Calculated properties

Calculations on a single Rh adatom on TiN(111), with a full layer of F in the places of the next N (including any reaction with the surface) with r²SCAN+rVV10 (remark: this method missed its lab check; it reacts with the surface, and a lower structure may well be missing; an idealized termination) yield a binding energy against the free atom (positive if bound) of 2.38 eV.
Calculations on a single Rh adatom on α-cristobalite SiO2(101) with 4.9 Si-H per nm² (including any reaction with the surface) with DFT (PBEsol) (remark: the same calculation in r2SCAN+rVV10 missed its lab check; it reacts with the surface, and a lower structure may well be missing) yield a binding energy against the free atom (positive if bound) of 3.32 eV.
Calculations on a Sb adatom on Ru(0001) (unreacted with the surface) with r²SCAN+rVV10 (remark: this method missed its lab check) yield a binding energy against the free atom (positive if bound) of 4.71 eV.
With DFT (PBEsol), we obtain for a single Ti adatom on monolayer h-BN (unreacted with the surface) (remark: the same calculation in r2SCAN+rVV10 missed its lab check) a binding energy against the free atom (positive if bound) of 1.12 eV.
Calculations on a single Ti adatom on Si(111), with one CH3 on each top Si atom (unreacted with the surface) with HSE06+D3(BJ)//r²SCAN+rVV10 (remark: the same calculation in r2SCAN+rVV10 missed its lab check; an atom lies within the surface; the program warned about an electronic state) yield a binding energy against the free atom (positive if bound) of 2.14 eV.
Calculations on an individual rhodium atom adsorbed on W(110) bearing a (2×1) adlayer of oxygen in threefold-coordinated hollows at half-monolayer coverage (including any reaction with the surface) with DFT (PBEsol) (remark: the same calculation in r2SCAN+rVV10 missed its lab check; it reacts with the surface, and a lower structure may well be missing) yield a binding energy against the free atom (positive if bound) of 5.92 eV.
Calculations on Ag_1 on clean MgO(100) (unreacted with the surface) with rev-vdW-DF2 (remark: the same calculation in r2SCAN+rVV10 missed its lab check) yield a binding energy against the free atom (positive if bound) of 0.57 eV.
With r²SCAN+rVV10, we obtain for a single Ag adatom on bare α-Al2O3(0001) (unreacted with the surface) (remark: this method missed its lab check) a binding energy against the free atom (positive if bound) of 0.89 eV.